Computed values

Formula, Space group, System, Functional, Average volume per atom [Å³ per atom]
CaMgSb, "I4/mmm, No. 139", [001] axis strained uniaxially by -2%, BEEF-vdW, 27.0
Ti6TaAl5, "P2/m, No. 10", -, DFT (PBEsol), 16.0